Sr(BF4)2 [No. 164], electron carriers by r²SCAN with spin–orbit coupling → absolute Seebeck coefficient S(T = 300 K) at doping level N = 1e+18 cm⁻³ -451 uV/K, absolute Seebeck coefficient S(T = 300 K) at doping level N = 1e+19 cm⁻³ -257 uV/K, absolute Seebeck coefficient S(T = 300 K) at doping level N = 1e+20 cm⁻³ -96 uV/K, absolute Seebeck coefficient S(T = 300 K) at doping level N = 1e+21 cm⁻³ -24 uV/K
Mg2CdZnO4 [I-42m], electrons by r²SCAN with spin–orbit coupling → absolute Seebeck coefficient S(T = 300 K) at doping level N = 1e+18 cm⁻³ -330 uV/K, absolute Seebeck coefficient S(T = 300 K) at doping level N = 1e+19 cm⁻³ -149 uV/K, absolute Seebeck coefficient S(T = 300 K) at doping level N = 1e+20 cm⁻³ -41 uV/K
AgScP2S6 [No. 163], holes by r²SCAN with spin–orbit coupling → absolute Seebeck coefficient S(T = 300 K) at doping level N = 1e+18 cm⁻³ 742 uV/K, absolute Seebeck coefficient S(T = 300 K) at doping level N = 1e+19 cm⁻³ 544 uV/K, absolute Seebeck coefficient S(T = 300 K) at doping level N = 1e+20 cm⁻³ 346 uV/K, absolute Seebeck coefficient S(T = 300 K) at doping level N = 1e+21 cm⁻³ 154 uV/K
ZrMo2O8 [No. 12], electron carriers by r²SCAN with spin–orbit coupling → absolute Seebeck coefficient S(T = 300 K) at doping level N = 1e+18 cm⁻³ -531 uV/K, absolute Seebeck coefficient S(T = 300 K) at doping level N = 1e+19 cm⁻³ -335 uV/K, absolute Seebeck coefficient S(T = 300 K) at doping level N = 1e+20 cm⁻³ -159 uV/K, absolute Seebeck coefficient S(T = 300 K) at doping level N = 1e+21 cm⁻³ -64 uV/K
SnS [No. 2], electron carriers by HSE06 with spin–orbit coupling → absolute Seebeck coefficient S(T = 300 K) at doping level N = 1e+18 cm⁻³ -362 uV/K, absolute Seebeck coefficient S(T = 300 K) at doping level N = 1e+19 cm⁻³ -176 uV/K, absolute Seebeck coefficient S(T = 300 K) at doping level N = 1e+20 cm⁻³ -51 uV/K
MgH4C4O6 [No. 15], electron carriers by HSE06 with spin–orbit coupling → absolute Seebeck coefficient S(T = 300 K) at doping level N = 1e+18 cm⁻³ -716 uV/K, absolute Seebeck coefficient S(T = 300 K) at doping level N = 1e+19 cm⁻³ -518 uV/K, absolute Seebeck coefficient S(T = 300 K) at doping level N = 1e+20 cm⁻³ -319 uV/K, absolute Seebeck coefficient S(T = 300 K) at doping level N = 1e+21 cm⁻³ -122 uV/K
Li2Sr6Cr2ON8 [P-1], holes by r²SCAN with spin–orbit coupling → absolute Seebeck coefficient S(T = 300 K) at doping level N = 1e+18 cm⁻³ 706 uV/K, absolute Seebeck coefficient S(T = 300 K) at doping level N = 1e+19 cm⁻³ 508 uV/K, absolute Seebeck coefficient S(T = 300 K) at doping level N = 1e+20 cm⁻³ 312 uV/K, absolute Seebeck coefficient S(T = 300 K) at doping level N = 1e+21 cm⁻³ 127 uV/K
Sc2P3N7 [P-421m], holes by HSE06 with spin–orbit coupling → absolute Seebeck coefficient S(T = 300 K) at doping level N = 1e+18 cm⁻³ 651 uV/K, absolute Seebeck coefficient S(T = 300 K) at doping level N = 1e+19 cm⁻³ 453 uV/K, absolute Seebeck coefficient S(T = 300 K) at doping level N = 1e+20 cm⁻³ 257 uV/K, absolute Seebeck coefficient S(T = 300 K) at doping level N = 1e+21 cm⁻³ 95 uV/K
Ba2HfSe4 [No. 139], electron carriers by r²SCAN with spin–orbit coupling (remark: The undoped crystal's own electrons and holes change the coefficient by 10 μV/K or more up to 10¹⁸ per cm³ at 900 K, and the second set's often at heavier doping and lower temperature too. Those values hang on the gap, and on giving electrons and holes the same relaxation time. r2SCAN usually makes a gap too narrow. HSE06 gives these bands a gap of 1.12 eV) → absolute Seebeck coefficient S(T = 300 K) at doping level N = 1e+18 cm⁻³ -430 uV/K, absolute Seebeck coefficient S(T = 300 K) at doping level N = 1e+19 cm⁻³ -233 uV/K, absolute Seebeck coefficient S(T = 300 K) at doping level N = 1e+20 cm⁻³ -58 uV/K
La2Pt2O7 [No. 227], holes by HSE06 with spin–orbit coupling (remark: The holes are so heavy that they may hop rather than move in bands, which the calculation assumes) → absolute Seebeck coefficient S(T = 300 K) at doping level N = 1e+18 cm⁻³ 799 uV/K, absolute Seebeck coefficient S(T = 300 K) at doping level N = 1e+19 cm⁻³ 600 uV/K, absolute Seebeck coefficient S(T = 300 K) at doping level N = 1e+20 cm⁻³ 402 uV/K, absolute Seebeck coefficient S(T = 300 K) at doping level N = 1e+21 cm⁻³ 207 uV/K
ZnC4N6 [Pnma], electrons by r²SCAN with spin–orbit coupling → absolute Seebeck coefficient S(T = 300 K) at doping level N = 1e+18 cm⁻³ -649 uV/K, absolute Seebeck coefficient S(T = 300 K) at doping level N = 1e+19 cm⁻³ -451 uV/K, absolute Seebeck coefficient S(T = 300 K) at doping level N = 1e+20 cm⁻³ -255 uV/K, absolute Seebeck coefficient S(T = 300 K) at doping level N = 1e+21 cm⁻³ -87 uV/K
Rb2Sr(SeO4)2 [R-3m], holes by r²SCAN with spin–orbit coupling (remark: The holes are so heavy that they may hop rather than move in bands, which the calculation assumes) → absolute Seebeck coefficient S(T = 300 K) at doping level N = 1e+18 cm⁻³ 785 uV/K, absolute Seebeck coefficient S(T = 300 K) at doping level N = 1e+19 cm⁻³ 587 uV/K, absolute Seebeck coefficient S(T = 300 K) at doping level N = 1e+20 cm⁻³ 390 uV/K, absolute Seebeck coefficient S(T = 300 K) at doping level N = 1e+21 cm⁻³ 206 uV/K
BeAs2 [No. 15], holes by r²SCAN with spin–orbit coupling (remark: The undoped crystal's own electrons and holes change the coefficient by 10 μV/K or more up to 10¹⁸ per cm³ at 600 K and up to 10¹⁹ at 900 K, and the second set's often at heavier doping and lower temperature too. Those values hang on the gap, and on giving electrons and holes the same relaxation time. r2SCAN usually makes a gap too narrow. HSE06 gives these bands a gap of 0.92 eV) → absolute Seebeck coefficient S(T = 300 K) at doping level N = 1e+18 cm⁻³ 345 uV/K, absolute Seebeck coefficient S(T = 300 K) at doping level N = 1e+19 cm⁻³ 185 uV/K, absolute Seebeck coefficient S(T = 300 K) at doping level N = 1e+20 cm⁻³ 87 uV/K, absolute Seebeck coefficient S(T = 300 K) at doping level N = 1e+21 cm⁻³ 35 uV/K
Ag2HgGeSeS3 [Cm], electrons by HSE06 with spin–orbit coupling → absolute Seebeck coefficient S(T = 300 K) at doping level N = 1e+18 cm⁻³ -246 uV/K, absolute Seebeck coefficient S(T = 300 K) at doping level N = 1e+19 cm⁻³ -89 uV/K, absolute Seebeck coefficient S(T = 300 K) at doping level N = 1e+20 cm⁻³ -26 uV/K
Tl3VS4 [No. 217], electron carriers by HSE06 with spin–orbit coupling → absolute Seebeck coefficient S(T = 300 K) at doping level N = 1e+18 cm⁻³ -510 uV/K, absolute Seebeck coefficient S(T = 300 K) at doping level N = 1e+19 cm⁻³ -321 uV/K, absolute Seebeck coefficient S(T = 300 K) at doping level N = 1e+20 cm⁻³ -194 uV/K, absolute Seebeck coefficient S(T = 300 K) at doping level N = 1e+21 cm⁻³ -123 uV/K
Ca(OH)2 [No. 15], electron carriers by HSE06 with spin–orbit coupling → absolute Seebeck coefficient S(T = 300 K) at doping level N = 1e+18 cm⁻³ -400 uV/K, absolute Seebeck coefficient S(T = 300 K) at doping level N = 1e+19 cm⁻³ -209 uV/K, absolute Seebeck coefficient S(T = 300 K) at doping level N = 1e+20 cm⁻³ -67 uV/K